Computed values

Formula	Space group	System	Method	Remark	Result
gaseous Y(OH)2	-	name: dihydroxoyttrium	CCSD(T)//ωB97X-D3(BJ)	not checked against measurements	vertical ionisation energy (VIE) 5.76 eV; adiabatic ionisation potential (AIP) 5.71 eV; electron affinity (vertical) 0.84 eV; adiabatic electron affinity 0.91 eV; negative-ion vertical detachment energy 0.91 eV
amorphous InGaZnO_x (In/Ga/Zn molar ratio 1/3/6)	-	O atom (of a hydroxyl; neighbours Zn at 1.94 Å (which has 4 O), Zn at 2.03 Å (5 O), Zn at 2.07 Å (4 O); H at 1.020 Å; 1.02 Å from the defect) at interstitial H (charge +1; as a hydroxyl; nearest metals Zn at 2.2 Å, Zn at 2.4 Å, Zn at 2.4 Å, Ga at 2.6 Å and Zn at 2.8 Å), 1 eV broadening, energy scale calibrated to ZnO's measured peak	LAK with a full core hole on r2SCAN geometries	such values missed their lab check; a learned potential made the glass; includes a lasting rearrangement of the glass	onset energy of the oxygen K-edge NEXAFS spectrum at the 0.25 Mb level 533.80 eV; center of gravity of the O K-edge absorption from 528 to 548 eV 539.61 eV; energy of the sole O K-edge XANES peak 539.3 eV
Sn-doped m-Hf0.5Zr0.5O2 (P21/c), 6.25 cat% Sn	-	stress-free, one quasi-random Hf15Zr15Sn2O64 cell	HSE06 on r2SCAN+rVV10 geometries	not checked against measurements	computed electronic band gap (counting any defect levels) 5.19 eV
zinc-blende GaAs	-	Ir at the Ga position	hybrid DFT (HSE06)	spin-orbit coupling matters here, and is left out; less sure for a partly filled d or f shell; a charge may not be stable	(2+/+) defect level above the top of the valence band 0.03 eV; (2+/+) defect level below the bottom of the conduction band 1.33 eV
the aqueous equilibrium [Ge(OH)4] + C3H6O3 ⇌ [Ge(C3H4O3)(OH)2(H2O)] + H2O	-	ligand, in any protonation state: L-lactate	r2SCAN-D4/SMD//B3LYP-D4 with 12 explicit outer waters	not checked against measurements, and ωB97M-V/SMD's mean absolute error on binding constants is 1.8 log units	decimal logarithm of the equilibrium constant K at 25 °C 5.6
clean TiN(100)	-	reaction ethanedithiol → C2H5S2* + H* (by S-H scission, on the surface's metal atoms; ethanedithiol = 1,2-ethanedithiol), 1.16 nm² cell	r2SCAN+rVV10	this method missed its lab check on barriers; a structure isn't fully relaxed	ΔETS (vs. separated reactants) -0.66 eV
gaseous Ge(CH2tBu)Cl3⁻	-	doublet, anion of: trichloro(neopentyl)germane	ωB97X-D3(BJ)	-	Hirshfeld atomic charge of Ge 0.23 e; Hirshfeld charge on the neopentyl ligand -0.23 e; minimum Hirshfeld charge on a single Cl atom -0.36 e; highest Hirshfeld charge on any Cl atom -0.28 e; Ge Hirshfeld spin population 0.47; Hirshfeld spin population on the neopentyl ligand 0.09
bare W(110) slab	-	surface W atom (bonded to 10 W, and to Hf of the adsorbate; level with the adsorbate-free surface's top heavy atom) beside the adsorbed product of the step HfCl4 → HfCl3* + Cl*, coverage 0.88 per nm²	PBEsol ΔSCF on r2SCAN+rVV10 geometries	its lab check passed, but had no case like this; the product may have lower forms	Fermi-referenced W 4f7/2 XPS binding energy calibrated to a single measured peak 30.91 eV; XPS chemical shift of W 4f7/2 from the substrate component -0.48 eV
Ag16Ca6N	Im-3m, #229	r2SCAN structure	PBEsol + Boltzmann transport with a constant relaxation time	the same calculation in r2SCAN missed its lab check on Hall coefficients for a constant mean free path; the mean Hall coefficient's sign depends on the scattering that is assumed	ordinary Hall effect (OHE) coefficient at 295 K (weak field, negative for electrons) -2.56 ×10⁻¹⁰ m³/C
an adlayer of C6H6 on Si-terminated hexagonal MoSi2(10-11)	-	1.78 nm² cell	RPBE//rev-vdW-DF2	not checked against measurements	mean energy of adsorption per adsorbed species at 0.6 nm⁻² (more negative = stronger binding, zero = unbound) 0.23 eV; mean energy of adsorption per adsorbed species at 1.1 nm⁻² (more negative = stronger binding, zero = unbound) 0.22 eV; mean energy of adsorption per adsorbed species at 1.7 nm⁻² (more negative = stronger binding, zero = unbound) 0.23 eV; mean energy of adsorption per adsorbed species at 2.2 nm⁻² (more negative = stronger binding, zero = unbound) 0.23 eV; mean energy of adsorption per adsorbed species at 2.8 nm⁻² (more negative = stronger binding, zero = unbound) 0.22 eV; mean energy of adsorption per adsorbed species at 3.4 nm⁻² (more negative = stronger binding, zero = unbound) 0.24 eV
Cu2TlTe2	I4/mmm, #139	r2SCAN structure	PBEsol + Boltzmann transport with a constant mean free path	not checked against measurements	transverse ordinary magnetoresistance Δρ/ρ0 (three-axis mean, B × mean free path = 100 T·nm) 1.2 %; transverse ordinary magnetoresistance Δρ/ρ0 (three-axis mean, B × mean free path = 1000 T·nm) 46 %; longitudinal Lorentz-force magnetoresistance Δρ/ρ0 (three-axis mean, B × mean free path = 100 T nm) 0.81 %; longitudinal Lorentz-force magnetoresistance Δρ/ρ0 (three-axis mean, B × mean free path = 1000 T nm) 25 %
gaseous In2(C6H12NO)2(Me)4 (C6H12NO has SMILES CC([O-])=NC(C)(C)C)	-	from the crystal with space group P-1, hypothetical packing copied from the Al analogue	rev-vdW-DF2	-	total dipole moment 0.91 D; lowest harmonic frequency 11 1/cm; mean distance between bonded indium and nitrogen atoms 2.383 Å; mean distance between bonded indium and oxygen atoms 2.350 Å; mean distance between bonded indium and carbon atoms 2.164 Å
a-InGaZnO4 (low density, 4.75 g/cc)	-	Ga atom (neighbours O at 1.82, 1.86, 1.87 and 1.89 Å; nearest metal In at 2.96 Å; 2.83 Å from the defect) at interstitial H (charge +1; as a hydroxyl; nearest metals In at 2.6 Å, In at 2.6 Å, Ga at 2.8 Å, Zn at 3.4 Å and In at 3.5 Å)	LAK ΔSCF on r2SCAN geometries	not checked against measurements; a learned potential made the glass; without the cell's charged background, about 0.2 eV higher per unit of positive charge	Ga 2p core-level binding energy shift relative to the Ga average in the defect-free film 0.20 eV
gas-phase dissociation iPrNH2⁺ → iPr⁺ + NH2	-	parent molecule: isopropylamine	ωB97M-V//ωB97X-D3(BJ)	not checked against measurements	dissociation energy (T = 0 K) 2.21 eV
reactant complex of the gas-phase abstraction Ru(dmbd)(CO)3 + NH2 → Ru(CH3C(CH2)C(CH2)CH2)(CO)3 + NH3	-	doublet; dmbd: 2,3-dimethylbutadiene	ωB97X-D3(BJ)	-	molar entropy at 298 K and 1 bar referenced to the isolated reactants -119.2 J/(mol K); overall charge on the first reactant's atoms by Hirshfeld (stockholder) partitioning -0.02 e; total spin population on the atoms of the first reactant 0.03
gaseous Se(OH)(OiPr)⁺	-	doublet, cation of: hydroxo(isopropoxo)selenium	ωB97X-D3(BJ)	the ion is at best metastable	Hirshfeld atomic charge of Se 0.69 e; Hirshfeld charge of the hydroxo ligand 0.07 e; isopropoxide ligand charge (Hirshfeld) 0.24 e; Se Hirshfeld spin population 0.65; Hirshfeld spin population on the hydroxo ligand 0.14; Hirshfeld spin population on the isopropoxide ligand 0.21
monoclinic HfO2	P21/c	Tc on Hf's site, net spin 0 μB at charge -3 and 1 μB at charge -4, in a metastable form at charge -3	DFT (r2SCAN)	one charge is never the lowest (negative U); a lower electronic state was found; the host also self-traps holes; from an extrapolated curve; such barriers missed their lab check, and real ones can be far lower	classical hole capture barrier at charge -4 from the configuration coordinate diagram 1.83 eV
cubic BN	-	Si at the B position, in its lowest form at each charge	hybrid DFT (HSE06)	not checked against measurements	relaxation volume of the defect with charge -1, electron chemical potential at the VBM 10.3 Å3; relaxation volume at charge -1, Fermi level at the bottom of the conduction band 9.8 Å3; lowest (most negative or least positive) strain derivative of the formation energy among defect orientations, (001) biaxial tension, charge state -1, Fermi level at the valence band maximum -407 meV/%; largest (most positive) strain derivative of the formation energy among defect orientations, (001) biaxial tension, charge state -1, Fermi level at the valence band maximum -401 meV/%; strain derivative of the defect formation energy for uniaxial stress along [110] (tensile strain positive), charge state -1, EF at the VBM, minimum over defect orientations -275 meV/%; max. dE_f/dε over orientations (uniaxial stress ∥ [110], tensile ε > 0, q = -1, EF = E_VBM) -130 meV/%
otherwise H-covered Si(110)	-	reaction I* + H* → HI(g) (recombinative desorption) at two bonded surface atoms (Ge-I and Ge-H), 1.25 nm² cell	transition-state theory on HSE06-D3(BJ)//r2SCAN+rVV10 with a ωB97M-V cluster correction	r2SCAN+rVV10 missed its lab check on barriers; the products lie above the transition state	base-10 logarithm of the barrier-crossing rate constant in s⁻¹ at 400 °C -2.3; base-10 logarithm of the barrier-crossing rate constant in s⁻¹ at 600 °C 1.3; base-10 logarithm of the barrier-crossing rate constant in s⁻¹ at 800 °C 3.6; base-10 logarithm of the barrier-crossing rate constant in s⁻¹ at 1000 °C 5.2
the gas-phase reaction Ir(iPr-amd)3 → Ir(iPr-amd)2 + iPr-amd	-	iPr-amd: N,N'-diisopropylacetamidinato	a collision-limit estimate on ωB97M-V//PBE0-D3(BJ)	not checked against measurements	maximum possible log10 k∞ at 200 °C, k∞ in s⁻¹ -11.7; maximum possible log10 k∞ at 300 °C, k∞ in s⁻¹ -5.6; maximum possible log10 k∞ at 400 °C, k∞ in s⁻¹ -1.3
decomposition of adsorbed Al(Me-amd)(C2H5) to adsorbed Al(Me-amd) and C2H5 fragments on the Al/Co termination of CoAl(110)	-	Me-amd: N,N'-dimethylacetamidinate	r2SCAN+rVV10//rev-vdW-DF2	the same calculation in rev-vdW-DF2 missed its lab check; the slab's lower magnetic state isn't used	barrier height from the adsorbed reactant to the transition state 0.24 eV
Mo(110) (clean surface)	-	tetrakis(dimethylamido)hafnium adsorbed on a full inhibitor layer of butanal (bound by butanal → C4H7O* + ½ H2; 5.9 per nm²), less one molecule per cell,, 1.54 nm² cell	transition-state theory on optB88-vdW//r2SCAN+rVV10	not checked against measurements; with estimated vibrations	Arrhenius desorption activation energy of the intact molecule at 250 °C 0.83 eV; lg(k_des/s⁻¹), molecular desorption, T = 150 °C 9.2; lg(k_des/s⁻¹), molecular desorption, T = 250 °C 11.1; lg(k_des/s⁻¹), molecular desorption, T = 350 °C 12.4
atomic O coadsorbed with acetylacetonate on Rh(111) (acac preadsorbed at 1.9 per nm²)	-	1.57 nm² cell, acac: acetylacetonate	rev-vdW-DF2	-	net QTAIM charge on the adsorbate -0.76 e; change in work function due to adsorption 0.04 eV; ω_max of the adsorbate (harmonic) 470 1/cm
O3 on an amorphous Al2O3 film surface with [OH] = 7.2 nm⁻²	-	coverage 0.90 per nm², intact	rev-vdW-DF2//r2SCAN+rVV10	not checked against measurements; one small patch, and a learned potential made the glass; the surface is metastable, as it has a lower form	adsorbate binding energy Eb (more negative = stronger binding) -0.50 eV
isolated neutral Cs–Pb atom pair	-	lowest electronic state found, the interaction energy over the bare nuclei's repulsion	scalar-relativistic r2SCAN	not checked against measurements; lacks spin-orbit coupling, which matters here	screening function Φ(R = 2 Å) 0.000310; screening function Φ(R = 2.2 Å) 0.000162; screening function Φ(R = 2.4 Å) 7.6e-05; screening function Φ(R = 2.6 Å) 2.2e-05; screening function Φ(R = 2.8 Å) -2.37e-05; screening function Φ(R = 3 Å) -5.35e-05
Si2N2O	Cmc21	Fe on Si's site, charge -2, spin 2, about C1 symmetry, nucleus: N with 2 Si at 1.64 Å and 1 Fe at 1.98 Å, 1.98 Å from the atom with the most spin	DD-PBE0 on HSE06 geometries	-	isotropic part of the nitrogen-14 hyperfine tensor 2.22 MHz; dipolar hyperfine coupling T of ¹⁴N (A∥ = A_iso + 2T) 0.56 MHz; ¹⁴N nuclear quadrupole coupling constant 1.08 MHz; Voronoi atomic spin population ρ 0.049 electrons
reaction of the F⁻ anion with SiH3–GeH3 (model compound for SiGe) that cleaves the Si–Ge linkage in water	-	3 further explicit waters, etchant at 1 mol/L, associative path	LC-ωPBE-D3(BJ)/SMD//B3LYP-D4	this method missed its lab check	free energy of the pre-reaction complex with respect to the isolated reactants at 25 °C 36.1 kJ mol⁻¹; G(TS1) − G(separated reactants) for Si–F formation at 25 °C 62.9 kJ mol⁻¹; ΔG of the first intermediate (adduct) vs. separated reactants at 25 °C 57.1 kJ mol⁻¹; Gibbs free energy of the second intermediate (bond cleaved, new group on the central atom) relative to the separated reactants at 25 °C 87.6 kJ mol⁻¹; free energy of the third intermediate, with the bond cleaved and a new group attached to the centre, with respect to the isolated reactants at 25 °C 84.0 kJ mol⁻¹; ΔG‡ of TS4 (H transfer) measured from the separated reactants at 25 °C 88.9 kJ mol⁻¹
tetragonal BaTiO3	P4mm	Ge on Ti's site, in the growth that favours it most, with chemical potentials relative to the elements of 0 eV for Ge and -4.54 eV for Ti	r2SCAN with HSE06 band edges + a polaron self-interaction correction	the perfect host is probably unstable at 0 K; not checked against measurements	charge-state +1 formation energy (EF at the VB maximum) 0.27 eV
ZrAl3	I4/mmm, #139	Al-on-Zr antisite, D023 structure	r2SCAN + dilute-defect thermodynamics with r2SCAN vibrations	not checked against measurements	base-10 logarithm of the equilibrium number of defects per lattice site at 400 °C in the stoichiometric compound -14.4; base-10 logarithm of the equilibrium number of defects per lattice site at 400 °C in off-stoichiometric material with 0.2 at.% excess aluminum -2.9; base-10 logarithm of the equilibrium number of defects per lattice site at 400 °C in off-stoichiometric material with 0.2 at.% excess zirconium -23.8
bare Ge(100), with buckled dimers (p(2×2))	-	reaction GeH4 → GeH3* + H*, 1.28 nm² cell, gas at 10 Pa	transition-state theory on rev-vdW-DF2//r2SCAN+rVV10	this method missed its lab check on sticking probabilities; a by-product's leaving isn't counted; a lower path may exist; the product can fall back, so it assumes a further step that takes 1 s	log10 of the net turnover frequency in s⁻¹ at 150 °C, neglecting competing reactions -1.8; log10 of the net turnover frequency in s⁻¹ at 250 °C, neglecting competing reactions -1.2; log10 of the net turnover frequency in s⁻¹ at 350 °C, neglecting competing reactions -1.9; log10 of the net turnover frequency in s⁻¹ at 450 °C, neglecting competing reactions -3.1
manganese at the coincidence-lattice interface between the (111) face of Cu and the (0001) face of Ti	-	one solute atom per 0.66 nm², matched at 4:3 surface cells, rotated by 30°, Ti strained by -0.6% and -0.6%	DFT (r2SCAN)	not checked against measurements; an idealized interface, with no sites tried inside the Ti; the conductor would break within itself first	energy of segregation to the free titanium fracture surface from substitutional solution in bulk copper (negative when exothermic) 0.28 eV
Pd2Si	P-62m, #189	substitutional Pd on the Si sublattice paired with a single Si vacancy	DFT (r2SCAN)	not checked against measurements; the vibrations may not be converged with the k-points; a lower path may exist; may not be converged with the cell's size; the crystal distorts easily, so it may depend on the cell; may be far off, as the crystal is nearly unstable; an unusually small prefactor, for which the harmonic approximation is untested	Vineyard prefactor of the jump rate, basal-plane hop 0.00047 THz